First-principles data

(110)-oriented zinc-blende InP surface (F-43m, #216), 6.3 Å slab
functional: PBE+D3(BJ)
remark: doubtful: it includes the strain energy of another functional's geometry
surface energy: 0.84 J/m²
observed: surface energy 0.86 J/m² (single crystal, (110) face, indentation bend fracture)

(010)-oriented Cd3Zn2Se4Te surface (Cm, #8), 8.6 Å slab
functional: PBE+D3
remark: doubtful: it includes the strain energy of another functional's geometry
surface energy: 0.49 J/m²

(100)-oriented marcasite-type RuSb2 surface, 12.0 Å slab
functional: DFT (PBE)
surface energy: 1.60 J/m²

(001)-oriented orthorhombic IrSi surface, 9.4 Å slab
functional: SevenNet-l3i5 (machine-learned potential)
surface energy: 1.45 J/m²

nickel tin antimonide Ni3Sn2Sb2 (C2/m, #12), (001) face, 10.2 Å slab
functional: PET-OMat-S (machine-learned potential)
surface energy: 0.68 J/m²

(11-20)-oriented intermetallic PtAuSn2 surface (P-3m1, #164), 4.3 Å slab
functional: PET-OMAD-S (machine-learned potential)
surface energy: 0.79 J/m²

PbF2 (Fm-3m), (111) surface, 17.0 Å film
functional: DFT (PBE)
remark: doubtful: it includes the strain energy of another functional's geometry
surface energy: 0.17 J/m²

(010)-oriented intermetallic WMo surface (Cmmm, #65), 13.5 Å slab
functional: DFT (PBEsol)
remark: doubtful: it includes the strain energy of another functional's geometry
surface energy: 3.32 J/m²

(110)-oriented zinc-blende CdO surface, 9.0 Å slab
functional: PBE+SOC
remark: doubtful: it includes the strain energy of another functional's geometry
surface energy: 0.89 J/m²
observed: CdO (Fm-3m): mean surface energy 0.5 J/m² (rough surface enthalpy from heat of dissolution of powder, heat of solution calorimetry)

(110)-oriented Li2SiO3 surface (Cmc21, #36), 14.0 Å slab
functional: PET-MAD-S 1.6 (machine-learned potential)
surface energy: 1.11 J/m²

(110)-oriented intermetallic Ru2Cu3Al5 surface (C2/m, #12), 4.0 Å slab
functional: MACE-MPA-0 (machine-learned potential)
surface energy: 1.71 J/m²

(110)-oriented B2 NiAl surface (Pm-3m, #221), 12.3 Å slab
functional: revPBE
surface energy: 1.65 J/m²